Computed values

r2SCAN+U predicts that monoclinic titanium vanadium oxide (TiVO4) (space group Pc) has a heat of formation of -2.86 eV/atom.

r2SCAN+rVV10 gives KAgCl2 (space group I41/amd) a heat of formation of -1.45 eV/atom.

r2SCAN+U predicts that triclinic Li5Fe3Si2O10 (space group P-1) has a heat of formation of -2.27 eV/atom.

PBE predicts that monoclinic silver tin selenide (Ag2Sn2Se3) (space group Cm) has a heat of formation of -0.26 eV/atom.

r2SCAN+rVV10 gives monoclinic FeSeBr7 (space group Pc) a heat of formation of -0.39 eV/atom.

r2SCAN predicts that monoclinic lead platinum oxide (PbPt2O6) (space group C2/c) has a heat of formation of -0.66 eV/atom.

r2SCAN+rVV10 predicts that monoclinic KGaGeS4 (space group C2) has a heat of formation of -0.86 eV/atom.

r2SCAN+rVV10 predicts that trigonal AlSiSe3 (space group P-31m) has a heat of formation of -0.72 eV/atom.

r2SCAN+U gives rhombohedral NiMn(CO3)2 (space group R-3) a heat of formation of -1.68 eV/atom.

r2SCAN predicts that monoclinic nickel zirconium sulfide (NiZr4S8) (space group P2_1/m) has a heat of formation of -1.68 eV/atom.

r2SCAN+U+rVV10 gives monoclinic potassium sodium manganese oxide (KNaMn2O4) (space group P2_1/m) a heat of formation of -1.97 eV/atom.

r2SCAN gives tetragonal Cs-Pt-Au compound Cs2PtAu2 (space group I4/mmm) a heat of formation of 0.09 eV/atom.

r2SCAN+rVV10 gives LiDyS2 (space group P-3m1) a heat of formation of -2.08 eV/atom.

r2SCAN gives tetragonal SrCdPF (space group P4/nmm) a heat of formation of -2.02 eV/atom.

r2SCAN gives trigonal CsSbTeO6 (space group P312) a heat of formation of -1.49 eV/atom.

PBE gives hexagonal yttrium palladium arsenide (YPdAs) (space group P-62m) a heat of formation of -1.20 eV/atom.